DFT results

Formula, Symmetry, Theory, Remark, Aggregate shear-wave velocity VS [km/s], θD^el [K]
Hg₂SeS, #8, r²SCAN, -, 1.326, 147.2
Nb₅WGa₂, #115, SevenNet-l3i5 (machine-learned potential), -, 2.604, 337.8
Al₁₁InSb₁₂, #8, PET-OMAD-S (machine-learned potential), doubtful: it relaxed to a cell whose proportions differ from the given one's by over 8%, 2.030, 237.9
Zr₂TiGaC, #63, SevenNet-l3i5 (machine-learned potential), -, 2.780, 361.3
Ti6Mo2AlCo3, Cmmm, PET-OMat-S (machine-learned potential), -, 2.893, 396.0
VCo₈, #139, r²SCAN, doubtful, 3.532, 525.2
U3ReO12, Im-3m, PBEsol, -, 2.954, 386.8
ZnHg₃Se₄, #8, MACE-MPA-0 (machine-learned potential), -, 1.401, 152.6
Ni₂Fe₂CoPd₂, #6, SevenNet-l3i5 (machine-learned potential), -, 2.433, 352.6
Sr4SnSiO8, F222, rigid-ion Morse (force field), -, 2.129, 276.5
Hf5Nb3In4, Cm, MACE-MPA-0 (machine-learned potential), doubtful: it relaxed to a cell whose proportions differ from the given one's by over 8%, 1.740, 212.5
LuPd₃Au, #8, PET-OMat-S (machine-learned potential), -, 1.738, 225.2
LaAuCuPt, Cmc21, PET-MAD-S 1.6 (machine-learned potential), -, 1.419, 175.4
Hf₅Co₄Zn, #123, PBEsol, -, 1.998, 267.9
MgNi₃PdAg₄, #44, SevenNet-l3i5 (machine-learned potential), -, 1.978, 266.6
Hg₂Zn₃Se₂STe₂, #8, PET-OMat-S (machine-learned potential), -, 1.775, 195.2
LaPd₃RhHg, #160, MACE-MPA-0 (machine-learned potential), -, 1.721, 216.1
W₄Ta₇Mo₅, #215, EAM (force field), -, 2.534, 330.9
W₂AlGaSe₈, #8, PET-OMat-S+D3(BJ) (machine-learned potential), -, 2.089, 251.3
SnPb₃GeSi, #8, SevenNet-l3i5 (machine-learned potential), -, 0.989, 102.3
RbK₃ZnP₂, #160, PET-MAD-S 1.6 (machine-learned potential), -, 1.869, 190.0
Ti₂W₂Ru₆CoNi₅, #121, PET-OMat-S (machine-learned potential), -, 3.072, 433.9
Pt₄Ni₃Sn, #139, PBEsol, -, 2.192, 305.4
Cd₈Zn₂S₂Te₅Se₃, #5, Stillinger-Weber (force field), -, 2.165, 233.9